First-principles data

reaction Al(CH3)* → Al* + CH3* on Al-terminated Al3Ti(110) precovered with 5.7 Al(CH3) per nm², supercell area of 1.4 nm² by r²SCAN+rVV10//rev-vdW-DF2 (remark: the same calculation in rev-vdW-DF2 missed its lab check on clean surfaces' barriers; the layer has a lower arrangement that the search missed; the barrier may be too high, as the path starts above the reactants' lowest state; the saddle has no imaginary mode on a rigid slab; the search may have missed a lower arrangement of the layer) → activation energy (Ea) relative to the adsorbed reactant state 0.82 eV, ETS(covered) − ETS(clean), both relative to the gas phase -0.15 eV
reaction Ru(dmbd)(CO)3* → Ru(CO)3* + dmbd* on Al-terminated RuAl(100) precovered with 4.3 C2H5 per nm², 1.61 nm² cell, dmbd: 2,3-dimethylbutadiene by r²SCAN+rVV10//rev-vdW-DF2 (remark: the same calculation in rev-vdW-DF2 missed its lab check on clean surfaces' barriers; a lower path may have been missed; DFT didn't follow the whole path) → activation energy (Ea) relative to the adsorbed reactant state 1.68 eV, TS energy vs. gas-phase reactant 1.03 eV
reaction Rh(EtCp)(cod)* → Rh(cyclo[CH2CH2CHCHCH2CHCHCH])(EtCp)* + H* on Rh(111) precovered with 7.6 O per nm², 1.57 nm² cell, cod: 1,5-cyclooctadiene by rev-vdW-DF2 (remark: this method missed its lab check on clean surfaces' barriers; includes a transfer of charge that depends on the cell, and is probably overstated; the layer has a lower arrangement that the search missed; the layer rearranges into a higher form than its reference, and a lower one may exist; the search may have missed a lower arrangement of the layer) → activation energy (Ea) relative to the adsorbed reactant state 0.89 eV
the reaction Ru(PhEt)(chd)* → Ru(cyclo[C(CH2CH2)CHCHCHCHCH])(chd)* + H* on Ru(10-15) precovered with 5.9 CO per nm², 1.69 nm² cell, PhEt: ethylbenzene, chd: 1,3-cyclohexadiene by r²SCAN+rVV10//rev-vdW-DF2 (remark: the same calculation in rev-vdW-DF2 missed its lab check on clean surfaces' barriers; a bond is so stretched that an adsorbate may be little more than its pieces; an adsorbate's ring lies on the surface, and has nearly left its metal) → activation energy (Ea) relative to the adsorbed reactant state 0.83 eV
the reaction Ni(CH2CHCH2)2* → Ni(CH2CHCH2)(CH2CCH2)* + H* on Ni-terminated δ-Ni2Si(100) (axes b < a < c) precovered with 2.9 CH2CHCH2 per nm², 1.05 nm² cell by r²SCAN+rVV10//rev-vdW-DF2 (remark: the same calculation in rev-vdW-DF2 missed its lab check on clean surfaces' barriers; the layer rearranges into a higher form than its reference, and a lower one may exist) → activation energy (Ea) relative to the adsorbed reactant state 1.08 eV, TS energy vs. gas-phase reactant 0.07 eV
reaction Mo(CO)* → Mo* + CO* on Mo/Si-terminated tetragonal MoSi2(110) by rev-vdW-DF2 (remark: this method missed its lab check) → activation energy (Ea) relative to the adsorbed reactant state 0.05 eV
reaction Al(C2H5)(acac)* → Al(C2H5)* + acac* on Al/Cu-terminated η2-CuAl(001) (axes b < c < a), acac: acetylacetonate by rev-vdW-DF2 (remark: this method missed its lab check) → activation energy (Ea) relative to the adsorbed reactant state 1.78 eV
CH3CH2CH2* → CH3CHCH2* + H* on Si/Ti-terminated Ti5Si3(0001) by RPBE//rev-vdW-DF2 (remark: the program warned about an electronic state) → activation energy (Ea) relative to the adsorbed reactant state 0.95 eV
surface Al(CH3)2Cl splitting into Al(CH3)Cl and CH3, all adsorbed, on Al/Ni-terminated NiAl(110) precovered with 1.2 iPr-amd per nm², 1.64 nm² cell, iPr-amd: N,N'-diisopropylacetamidinate by rev-vdW-DF2 (remark: this method missed its lab check on clean surfaces' barriers; the barrier may be too high, as the path starts above the reactants' lowest state; the saddle has no imaginary mode on a rigid slab) → activation energy (Ea) relative to the adsorbed reactant state 0.43 eV, TS energy vs. gas-phase reactant -0.49 eV
reaction NiCp(NO)* → Ni(cyclo[CCHCHCHCH])(NO)* + H* on Ni/Si-terminated NiSi(010) (axes b < a < c) by optB88-vdW//rev-vdW-DF2 (remark: the same calculation in rev-vdW-DF2 missed its lab check) → activation energy (Ea) relative to the adsorbed reactant state 1.45 eV, TS energy vs. gas-phase reactant -1.48 eV
dissociation of adsorbed MoBr4 into adsorbed MoBr3 and Br on NH-precovered Mo(110) (10.7 NH per nm²), supercell area of 1.12 nm² by rev-vdW-DF2 (remark: this method missed its lab check on clean surfaces' barriers; an adsorbed state may be short-lived) → activation energy (Ea) relative to the adsorbed reactant state 0.01 eV
CH3N(CH2)CHCH* → CH3N(CH)CHCH* + H* on Co/Si-terminated CoSi2(110) by r²SCAN+rVV10//rev-vdW-DF2 (remark: the same calculation in rev-vdW-DF2 missed its lab check) → activation energy (Ea) relative to the adsorbed reactant state 0.54 eV
reaction Ti(CH3)2Cp2* → Ti(CH3)2(Cp)* + (Cp)* on Si-terminated C54-TiSi2(111) precovered with 8.8 Si per nm², supercell area of 1.82 nm² by RPBE//rev-vdW-DF2 (remark: a pose with a barely broken bond is lower; an adsorbed state may be short-lived; the search may have missed a lower arrangement of the layer; the reactant is unbound in this method, so this means little) → activation energy (Ea) relative to the adsorbed reactant state 1.52 eV
the reaction cyclo[C(CHO)CHCHCHCH]* → cyclo[C(CO)CHCHCHCH]* + H* on Ir(100) by r²SCAN+rVV10//rev-vdW-DF2 (remark: the same calculation in rev-vdW-DF2 missed its lab check) → activation energy (Ea) relative to the adsorbed reactant state 0.65 eV
the reaction CH3CH(CH2)CH3* → CH3C(CH2)CH3* + H* on Al-terminated θ-CuAl2(001) precovered with 2.7 (Cp) per nm², 1.83 nm² cell by r²SCAN+rVV10//rev-vdW-DF2 (remark: the same calculation in rev-vdW-DF2 missed its lab check on clean surfaces' barriers; the layer rearranges into a higher form than its reference, and a lower one may exist) → activation energy (Ea) relative to the adsorbed reactant state 1.25 eV, reverse barrier height, Eb,rev, from products at infinite separation on the surface 1.50 eV
the reaction Al(N(CH3)2)F* → Al(N(CH3)2)* + F* on Al-terminated Ni2Al3(10-11) by RPBE//rev-vdW-DF2 → activation energy (Ea) relative to the adsorbed reactant state 0.83 eV
reaction Si(CH3)3(N(C(CH3)(NCH3))(CH3))* → Si(CH3)2(N(C(CH3)(NCH3))(CH3))* + CH3* on Co(0001) by optB88-vdW//rev-vdW-DF2 (remark: the same calculation in rev-vdW-DF2 missed its lab check) → activation energy (Ea) relative to the adsorbed reactant state 0.89 eV, TS energy vs. gas-phase reactant -0.54 eV
elementary step MoOCl4* → MoCl4* + O* on the Si-terminated (110) surface of Mo3Si at a preadsorbed Si coverage of 8.9 nm⁻², supercell area of 1.35 nm² by RPBE//rev-vdW-DF2 (remark: an adsorbed state may be short-lived; it may split as it lands; the surface itself rearranges; only an estimate, as no saddle converged) → activation energy (Ea) relative to the adsorbed reactant state 0.89 eV
OH–H bond-breaking step H2O* → OH* + H* on Al-terminated D023-ZrAl3(110) by optB88-vdW//rev-vdW-DF2 (remark: the same calculation in rev-vdW-DF2 missed its lab check) → activation energy (Ea) relative to the adsorbed reactant state 0.39 eV, TS energy vs. gas-phase reactant -0.20 eV
SiH2I2* ⟶ SiH2I* + I* on a 19.1 nm⁻² Ir-precovered, Si-terminated IrSi(011) surface (b < a < c), supercell area of 1.57 nm² by RPBE//rev-vdW-DF2 (remark: it may split as it lands; the surface itself rearranges; the saddle is mainly another motion than the bond's breaking) → activation energy (Ea) relative to the adsorbed reactant state 0.34 eV
reaction Pt(CH3)2(CO)2* → Pt(CH3)2(CO)* + CO* on Si-terminated PtSi(011) (axes b < a < c) precovered with 5.7 Cl per nm², supercell area of 1.58 nm² by RPBE//rev-vdW-DF2 (remark: the surface itself rearranges; the reactant is unbound in this method, so this means little) → activation energy (Ea) relative to the adsorbed reactant state 1.68 eV
the reaction AlH(CH3)2* → AlH(CH3)* + CH3* on Al/Sc-terminated Al3Sc(111) precovered with 2.5 acac per nm², 2.03 nm² cell, acac: acetylacetonate by RPBE//rev-vdW-DF2 → activation energy (Ea) relative to the adsorbed reactant state 0.40 eV, reverse barrier height, Eb,rev, from products at infinite separation on the surface 0.47 eV, TS energy vs. gas-phase reactant -0.25 eV
reaction Ta((CH3)3CN)(N(CH3)2)3* → Ta(CH3C(CH2)(CH3)N)(N(CH3)2)3* + H* on N-terminated ε-TaN(10-11) by RPBE//rev-vdW-DF2 → activation energy (Ea) relative to the adsorbed reactant state 0.68 eV, TS energy vs. gas-phase reactant -0.36 eV
reaction HfHCpN* → HfCpN* + H* on Hf/N-terminated HfN(100) by optB88-vdW//rev-vdW-DF2 (remark: the same calculation in rev-vdW-DF2 missed its lab check) → activation energy (Ea) relative to the adsorbed reactant state 1.28 eV